Calculated properties

At the DFT-r2SCAN level, the Ra2Pt2H (11-20) surface (space group P-6m2) shows a WF of 2.4 eV.